formula, space group, case, functional, remark, result, experimental value
tetragonal Au3MnTi4, #123, -, MS0, doubtful: it includes the strain energy of another functional's geometry, formation energy from the elements -0.56 eV per atom, -
monoclinic BaP2O6, #15, on the lattice of BaAs2O6, r²SCAN, -, harmonic mean of the directional hole effective masses 2.801 m_0, -
sudovikovite (PtSe2), -, +3.38% shear strain between [1-100] and [11-20], r²SCAN+D3(BJ), -, calculated E_gap 0.00 eV, "PtSe2 (1T, P-3m1): band gap = 0.62 eV (film, bilayer, scanning tunneling spectroscopy)"
Ni5AlSe2, I4/mmm, -, TASK, -, reflectance R at λ = 589 nm 57.47 %; refractive index at 589 nm 2.609; k at 589 nm 3.393; refractive index at 193 nm 1.891; k at 193 nm 1.385, -